Simulation summary

Calculations on the aqueous cleavage of the Ge-O bond of Ge(OH)3-OGe(OH)3 (a cluster model of GeO2) by water (6 further explicit waters, in pure water, associative path) with ωB97M-V/C-PCM//B3LYP-D4 (remark: this method missed its lab check; the change with temperature is unreliable) yield a log10(k_Eyring/s⁻¹) per bond at 80 °C in pure water of 3.9 and a log10(k_Eyring/s⁻¹) per bond at 160 °C in pure water of 3.3.
Calculations on OH⁻-mediated Ge–O bond cleavage in Ge(GeH3)(OH)2–OGeH3 in water, a cluster model of germanium's native oxide (3 further explicit waters, etchant at 1 mol/L, associative path) with ωB97M-V/C-PCM//B3LYP-D4 (remark: this method missed its lab check; the change with temperature is unreliable) yield a log10 of the per-bond transition state theory rate in s⁻¹ at 80 °C in 1 M etchant of 8.4.
Calculations on the Si(OH)2O(SiH2O) ring + H2PO4⁻ reaction (aqueous, Si-O cleavage at Si(OH)2-O, strained SiO2 cluster model) (3 further explicit waters, etchant at 1 mol/L, associative path) with LC-ωPBE-D3(BJ)/SMD//B3LYP-D4 (remark: this method missed its lab check; the change with temperature is unreliable) yield a log10 of the per-bond transition state theory rate in s⁻¹ at 80 °C in 1 M etchant of 10.6 and a log10 of the per-bond transition state theory rate in s⁻¹ at 160 °C in 1 M etchant of 9.3.
With ωB97M-V/C-PCM//B3LYP-D4, we obtain for the aqueous cleavage of the Si-O bond of SiF3-OSiH3 (a cluster model of SiO2) by F⁻ (3 further explicit waters, etchant at 1 mol/L, associative path) (remark: this method missed its lab check; the change with temperature is unreliable) a log10 of the per-bond transition state theory rate in s⁻¹ at 80 °C in 1 M etchant of 6.1.
With LC-ωPBE-D3(BJ)/SMD//B3LYP-D4, we obtain for silicon oxidation by aqueous H2O2 in the cluster approximation (Si-Si bond of SiH(SiH3)2-SiH3) (4 further explicit waters, etchant at 1 mol/L, multistep oxidation) (remark: this method missed its lab check; the change with temperature is unreliable) a log10 of the per-bond transition state theory rate in s⁻¹ at 80 °C in 1 M etchant of -12.0.
Calculations on the aqueous cleavage of the In-O bond of In(OH)2(H2O)-OGa(OH)2(H2O) (a cluster model of an oxide of In, Ga, Zn or Sn, such as IGZO or ITO) by F⁻ (3 further explicit waters, etchant at 1 mol/L, a path on which the metal first binds the new group) with PBE0-D3(BJ)/SMD//B3LYP-D4 (remark: this method missed its lab check; the change with temperature is unreliable; the metal has fewer neighbors than in many solids, so may react far more easily than its film; the metal may hold too few waters; ωB97M-V's barriers on metals are below measured ones; forms with a further bridge, which can be much lower, were left out) yield a log10 of the per-bond transition state theory rate in s⁻¹ at 80 °C in 1 M etchant of 8.8.
Calculations on Ta–O bond cleavage in TaO(OH)2-OTaO(OH)2 (a cluster model of Ta2O5) by F⁻ in aqueous solution (1 further explicit water, etchant at 1 mol/L, a path on which the metal first binds the new group) with PBE0-D3(BJ)/SMD//B3LYP-D4 (remark: this method missed its lab check; the change with temperature is unreliable; the metal has fewer neighbors than in many solids, so may react far more easily than its film; the metal may hold too few waters; with so few waters the barrier may be far off; ωB97M-V's barriers on metals are below measured ones; forms with a further bridge, which can be much lower, were left out) yield a log10 of the per-bond transition state theory rate in s⁻¹ at 80 °C in 1 M etchant of 6.4.
With r²SCAN-D4/SMD//B3LYP-D4, we obtain for the aqueous cleavage of the B-O bond of B(OH)2-OSi(OH)3 (a cluster model of borosilicate glass) by F⁻ (4 further explicit waters, etchant at 1 mol/L, associative path) (remark: this method missed its lab check; the change with temperature is unreliable) a log10 of the per-bond transition state theory rate in s⁻¹ at 80 °C in 1 M etchant of 4.2.
With LC-ωPBE-D3(BJ)/SMD//B3LYP-D4, we obtain for the Si-Si bond-cleavage reaction of Si(OH)3-SiH2BH3⁻ with HF2⁻ in aqueous medium (B-doped Si cluster model) (3 further explicit waters, etchant at 1 mol/L, associative path) (remark: this method missed its lab check; the change with temperature is unreliable; continuum solvation is poor at so high a charge) a log10 of the per-bond transition state theory rate in s⁻¹ at 80 °C in 1 M etchant of -10.7.
With r²SCAN-D4/SMD//B3LYP-D4, we obtain for Si-C scission of SiF3-CH2NH2 by undissociated HF in water, modelling a low-k film before or after plasma exposure (3 further explicit waters, etchant at 1 mol/L, associative path) (remark: this method missed its lab check; the change with temperature is unreliable) a log10 of the per-bond transition state theory rate in s⁻¹ at 80 °C in 1 M etchant of -3.1.
With LC-ωPBE-D3(BJ)/SMD//B3LYP-D4, we obtain for Si–O bond cleavage in Si(OH)3-OH via acid hydrolysis with H3O⁺ in water (4 further explicit waters, etchant at 1 mol/L, associative path) (remark: this method missed its lab check; the change with temperature is unreliable; probably too high, as the hydronium must stay beside the bond) a log10 of the per-bond transition state theory rate in s⁻¹ at 80 °C in 1 M etchant of 0.8 and a log10 of the per-bond transition state theory rate in s⁻¹ at 160 °C in 1 M etchant of 1.0.
Calculations on water-driven Si-H bond cleavage of the silicon native oxide model Si(OSiH3)2(SiH3)-H in aqueous solution with NH3 assisting (3 further explicit waters, etchant at 1 mol/L, associative path) with PBE0-D3(BJ)/SMD//B3LYP-D4 (remark: this method missed its lab check; the change with temperature is unreliable) yield a log10 of the per-bond transition state theory rate in s⁻¹ at 80 °C in 1 M etchant of 3.1.
Calculations on the aqueous oxidation of the Si-Si bond of SiH2(NH2)-SiH3 (a cluster model of silicon-rich nitride) by peracetic acid (3 further explicit waters, etchant at 1 mol/L, multistep oxidation) with ωB97M-V/C-PCM//B3LYP-D4 (remark: this method missed its lab check; the change with temperature is unreliable; probably overstates the barrier, as another protonated group would leave first) yield a log10 of the per-bond transition state theory rate in s⁻¹ at 80 °C in 1 M etchant of 6.1.
Calculations on the Ge-Si bond-breaking step in wet etching of SiGe (modeled by the Ge(SiH3)(OH)2-SiH3 cluster) by liquid water (1 further explicit water, in pure water, direct path with no adduct) with PBE0-D3(BJ)/SMD//B3LYP-D4 (remark: this method missed its lab check; the change with temperature is unreliable; ωB97M-V's barriers for Ge and SiGe are far above those from measured etch rates) yield a log10(k_Eyring/s⁻¹) per bond at 80 °C in pure water of -12.1 and a log10(k_Eyring/s⁻¹) per bond at 160 °C in pure water of -8.7.
With LC-ωPBE-D3(BJ)/SMD//B3LYP-D4, we obtain for the reaction of the H2PO4⁻ anion with WO2(OH)–OWO2OH (model compound for WO3) that cleaves the W–O linkage in water (3 further explicit waters, etchant at 1 mol/L, a path on which the metal first binds the new group) (remark: this method missed its lab check; the metal has fewer neighbors than in many solids, so may react far more easily than its film; the metal may hold too few waters; ωB97M-V's barriers on metals are below measured ones; forms with a further bridge, which can be much lower, were left out) a log10 of the per-bond transition state theory rate in s⁻¹ at 25 °C in 1 M etchant of 5.6.
With PBE0-D3(BJ)/SMD//B3LYP-D4, we obtain for the aqueous cleavage of the Si-N bond of Si(OSiH3)(NH2)2-NHSiH3 (a cluster model of silicon oxynitride) by HO2⁻ (keeping its O-O bond) (3 further explicit waters, etchant at 1 mol/L, associative path) (remark: this method missed its lab check; the change with temperature is unreliable; ωB97M-V's Si-N barriers are far below those from measured etch rates) a log10 of the per-bond transition state theory rate in s⁻¹ at 80 °C in 1 M etchant of 4.3.
Calculations on the reaction of the OH⁻ anion with Si(OH)F2–OSiH3 (model compound for SiO2) that cleaves the Si–O linkage in water (4 further explicit waters, etchant at 1 mol/L, associative path) with r²SCAN-D4/SMD//B3LYP-D4 (remark: this method missed its lab check; the change with temperature is unreliable) yield a log10 of the per-bond transition state theory rate in s⁻¹ at 80 °C in 1 M etchant of 4.9.
Calculations on the reaction of the HF2⁻ anion with SiF3–Ge(SiH3)3 (model compound for SiGe) that cleaves the Si–Ge linkage in water (3 further explicit waters, etchant at 1 mol/L, associative path) with LC-ωPBE-D3(BJ)/SMD//B3LYP-D4 (remark: this method missed its lab check; the change with temperature is unreliable; the vibrations don't confirm a saddle; ωB97M-V's barriers for Ge and SiGe are far above those from measured etch rates) yield a log10 of the per-bond transition state theory rate in s⁻¹ at 80 °C in 1 M etchant of 7.1.
Calculations on Si–O bond cleavage in Si(OSiH3)2F-OSiH3 (a cluster model of SiO2) by F⁻ in aqueous solution (3 further explicit waters, etchant at 1 mol/L, associative path) with ωB97M-V/C-PCM//B3LYP-D4 (remark: this method missed its lab check; rough, as its top isn't a saddle) yield a log10 of the per-bond transition state theory rate in s⁻¹ at 25 °C in 1 M etchant of -0.3.
With ωB97M-V/C-PCM//B3LYP-D4, we obtain for the GeF3-NH2 + H2O2 reaction (aq, Ge–N cleavage, O–O retained, cluster model of oxidized Ge nitride surface) (3 further explicit waters, etchant at 1 mol/L, associative path) (remark: this method missed its lab check; the change with temperature is unreliable) a log10 of the per-bond transition state theory rate in s⁻¹ at 80 °C in 1 M etchant of -0.2.
Calculations on the reaction of the HF2⁻ anion with Zr(OH)3–OZr(OH)3 (model compound for ZrO2) that cleaves the Zr–O linkage in water (4 further explicit waters, etchant at 1 mol/L, a path on which the metal first binds the new group) with LC-ωPBE-D3(BJ)/SMD//B3LYP-D4 (remark: this method missed its lab check; the change with temperature is unreliable; the metal has fewer neighbors than in many solids, so may react far more easily than its film; the metal may hold too few waters; ωB97M-V's barriers on metals are below measured ones; forms with a further bridge, which can be much lower, were left out) yield a log10 of the per-bond transition state theory rate in s⁻¹ at 80 °C in 1 M etchant of 4.1.
With PBE0-D3(BJ)/SMD//B3LYP-D4, we obtain for the breaking of the Y-O bond in a cluster model of Y2O3, Y(OH)F(H2O)-OY(OH)2(H2O), by aqueous H2O2 along a pathway that preserves the latter's O-O bond (3 further explicit waters, etchant at 1 mol/L, a path on which the metal first binds the new group) (remark: this method missed its lab check; the change with temperature is unreliable; the metal has fewer neighbors than in many solids, so may react far more easily than its film; the metal may hold too few waters; ωB97M-V's barriers on metals are below measured ones; forms with a further bridge, which can be much lower, were left out) a log10 of the per-bond transition state theory rate in s⁻¹ at 80 °C in 1 M etchant of 8.0.
With ωB97M-V/C-PCM//B3LYP-D4, we obtain for aqueous Ta–N bond cleavage by H2O in TaO(OH)2-NHTaO(OH)2 (oxidized Ta nitride surface cluster) (3 further explicit waters, in pure water, hydrolysis) (remark: this method missed its lab check; the change with temperature is unreliable; the metal has fewer neighbors than in many solids, so may react far more easily than its film; the metal may hold too few waters; ωB97M-V's barriers on metals are below measured ones; forms with a further bridge, which can be much lower, were left out) a log10(k_Eyring/s⁻¹) per bond at 80 °C in pure water of 4.7 and a log10(k_Eyring/s⁻¹) per bond at 160 °C in pure water of 6.3.
Calculations on the reaction of H3PO4 with Zr(OH)3–OZr(OH)3 (model compound for ZrO2) that cleaves the Zr–O linkage in aqueous solution (2 further explicit waters, etchant at 1 mol/L, a path on which the metal first binds the new group) with r²SCAN-D4/SMD//B3LYP-D4 (remark: this method missed its lab check; the change with temperature is unreliable; another path, with a much lower barrier, may be taken instead; the metal has fewer neighbors than in many solids, so may react far more easily than its film; the metal may hold too few waters; ωB97M-V's barriers on metals are below measured ones; forms with a further bridge, which can be much lower, were left out) yield a log10 of the per-bond transition state theory rate in s⁻¹ at 80 °C in 1 M etchant of 6.3 and a log10 of the per-bond transition state theory rate in s⁻¹ at 160 °C in 1 M etchant of 7.5.
With ωB97M-V/C-PCM//B3LYP-D4, we obtain for Si-O bond cleavage in Si(OH)3-OH by HF2⁻ in aqueous solution (2 further explicit waters, etchant at 1 mol/L, associative path) (remark: this method missed its lab check; the change with temperature is unreliable) a log10 of the per-bond transition state theory rate in s⁻¹ at 80 °C in 1 M etchant of 4.9.
With PBE0-D3(BJ)/SMD//B3LYP-D4, we obtain for the reaction of the HF2⁻ anion with SiF3–OSiH3 (model compound for SiO2) that cleaves the Si–O linkage in water (no further explicit waters, etchant at 1 mol/L, associative path) (remark: this method missed its lab check; the change with temperature is unreliable; with so few waters the barrier may be far off) a log10 of the per-bond transition state theory rate in s⁻¹ at 80 °C in 1 M etchant of 3.6.
Calculations on GeH(SiH3)2-H + H2O2 + HF in water, oxidation at the Ge-H bond (cluster model of SiGe) (3 further explicit waters, etchant at 1 mol/L, its parts already together, one-step oxidation) with LC-ωPBE-D3(BJ)/SMD//B3LYP-D4 (remark: this method missed its lab check; the change with temperature is unreliable; B3LYP-D4 and ωB97M-V disagree, so the saddle may be misplaced; ωB97M-V's barriers for Ge and SiGe are far above those from measured etch rates) yield a per-bond log10 TST rate (rate in s⁻¹) for 1 M preassociated etchant at T = 80 °C of -13.2.
With LC-ωPBE-D3(BJ)/SMD//B3LYP-D4, we obtain for the aqueous cleavage of the Ge-O bond of GeH3-OH by OH⁻ (3 further explicit waters, etchant at 1 mol/L, associative path) (remark: this method missed its lab check; the change with temperature is unreliable) a log10 of the per-bond transition state theory rate in s⁻¹ at 80 °C in 1 M etchant of 5.1.
Calculations on Si–Si scission by aqueous NH4⁺/HF2⁻ in SiH2(OH)-SiH3 (Si cluster model) (3 further explicit waters, etchant at 1 mol/L, its parts already together, associative path) with DLPNO-CCSD(T)/CBS//B3LYP-D4 plus ωB97M-V/SMD solvation (remark: this method missed its lab check; the change with temperature is unreliable; rough, as its top isn't a saddle) yield a per-bond log10 TST rate (rate in s⁻¹) for 1 M preassociated etchant at T = 80 °C of -0.4.
Calculations on the aqueous cleavage of the Si-O bond of Si(OH)3-OAl(OH)3⁻ (a cluster model of a silicate of Al) by acid hydrolysis with H3O⁺ (3 further explicit waters, etchant at 1 mol/L, associative path) with ωB97M-V/C-PCM//B3LYP-D4 (remark: this method missed its lab check; the change with temperature is unreliable; the metal has fewer neighbors than in many solids, so may react far more easily than its film; the metal may hold too few waters; forms with a further bridge, which can be much lower, were left out) yield a log10 of the per-bond transition state theory rate in s⁻¹ at 80 °C in 1 M etchant of -0.4.
With ωB97M-V/C-PCM//B3LYP-D4, we obtain for the aqueous oxidation of the Ge-Ge bond of Ge(GeH3)(OH)2-GeH3 (a cluster model of germanium) by peracetic acid (3 further explicit waters, etchant at 1 mol/L, multistep oxidation) (remark: this method missed its lab check; the change with temperature is unreliable; B3LYP-D4 and ωB97M-V disagree, so the saddle may be misplaced; probably too high, as this functional overestimates saddles with a long O-O bond; ωB97M-V's barriers for Ge and SiGe are far above those from measured etch rates) a log10 of the per-bond transition state theory rate in s⁻¹ at 80 °C in 1 M etchant of -5.0.
With r²SCAN-D4/SMD//B3LYP-D4, we obtain for solution-phase oxidation of the Ge-Ge linkage of Ge(OH)3-GeH3 (a molecular cluster representing germanium) by CH3C(O)OOH together with HF in water (3 further explicit waters, etchant at 1 mol/L, its parts already together, multistep oxidation) (remark: this method missed its lab check; the change with temperature is unreliable; ωB97M-V's barriers for Ge and SiGe are far above those from measured etch rates) a per-bond log10 TST rate (rate in s⁻¹) for 1 M preassociated etchant at T = 80 °C of 0.3.